Sr₇CaCo₃Fe₅O₂₄ (space group Cm, No. 8) was studied in r2SCAN+U, where its avg. Bader charge (Sr) equals 1.63 e, its avg. Bader charge (Ca) equals 1.65 e, its avg. Bader charge (Co) equals 1.75 e, its avg. Bader charge (Fe) equals 1.96 e and its avg. Bader charge (O) equals -1.17 e.

Ti₂MnCoIr₂Ga₂ (space group P4̄m2, No. 115) was studied in DFT (r2SCAN), where its number of electrons in occupied 5d states per Ir atom equals 8.0, its EF-referenced center of mass of the occupied Ir 5d partial DOS equals -3.53 eV, its number of electrons in occupied 4s states per Ga atom equals 1.2, its EF-referenced center of mass of the occupied Ga 4s partial DOS equals -7.95 eV, its number of electrons in occupied 4p states per Ga atom equals 2.7 and its EF-referenced center of mass of the occupied Ga 4p partial DOS equals -3.99 eV.

CsTl₂BiI₆ (space group R3, No. 146) was studied in r2SCAN+rVV10, where its avg. Bader charge (Cs) equals 0.84 e, its avg. Bader charge (Tl) equals 0.59 e, its avg. Bader charge (Bi) equals 1.22 e and its avg. Bader charge (I) equals -0.54 e.

Within DFT (r2SCAN), CaCu9Ge4 (space group I4/mcm) is found to have a density of electronic states at εF of 0.19 per eV per atom.

Within r2SCAN+U, Ba₂TmCu₃O₆ (space group P4/mmm, No. 123) is found to have a zz component of the Ba electric-field-gradient tensor in its principal axis system of 14.4 ×10²¹ V/m², a η of the EFG at Ba of 0.00, an absolute value of eQV_zz/h at the barium nucleus of 82.3 MHz and a highest Ba NQR frequency of 41.2 MHz.

Within r2SCAN+rVV10, GeF4 (space group I4/mmm) is found to have a mh* (ab plane) of 2.4 mₑ and a hole eff. mass (c direction) of 4.8 mₑ.

CrPd₅Pt₂ (space group Pbam, No. 55) was studied in DFT (r2SCAN), where its volume equals 14.8 Å^3/atom.

Within r2SCAN+rVV10, Hg₂OsCl₈ (space group C2/m, No. 12) is found to have a total magnetic moment per atom of 0.00 Bohr magnetons per atom.

La4ZnAl3 (space group R-3m) was studied in DFT (r2SCAN), where its ρλ along the worst axis equals 39.0 ×10⁻¹⁶ Ω m².

Within DFT (r2SCAN), Li₂MgRhO₄ (space group P2/m, No. 10) is found to have a ⟨V_Bader⟩(Li) of 3.0 Å^3, a ⟨V_Bader⟩(Mg) of 4.3 Å^3, a ⟨V_Bader⟩(Rh) of 10.8 Å^3 and a ⟨V_Bader⟩(O) of 12.9 Å^3.

Na₂SrVO(PO₄)₂ (space group Pnma, No. 62) was studied in r2SCAN+U, where its total magnetic moment per atom equals 0.07 Bohr magnetons per atom.

Within DFT (r2SCAN), LaNiIrAl₅ (space group Imm2, No. 44) is found to have a bulk modulus K of 102 GPa.

Within DFT (r2SCAN), TiFeCuGa (space group F4̄3m, No. 216) is found to have a modulus of elasticity in shear of 68.3 GPa, a tensile modulus of 178 GPa, a Poisson's ratio of 0.30, a mass density of 7.50 g cm⁻³, a bulk modulus (K) of 148 GPa and a universal elastic anisotropy index of 1.6.

Cr3(PO4)2 (space group P-1) was studied in r2SCAN+U, where its ⟨V_Bader⟩(Cr) equals 12.1 Å^3, its ⟨V_Bader⟩(P) equals 2.7 Å^3 and its ⟨V_Bader⟩(O) equals 14.1 Å^3.

Within r2SCAN+rVV10, Rb₄OF₂ (space group Pbam, No. 55) is found to have an avg. Bader charge (Rb) of 0.81 e, an avg. Bader charge (O) of -1.48 e and an avg. Bader charge (F) of -0.89 e.

Sr2AgIn (space group P21/m) was studied in DFT (r2SCAN), where its imaginary dielectric function ε2 (interband only) at 3 eV equals 6.1 and its imaginary dielectric function ε2 (interband only) at 5 eV equals 3.1.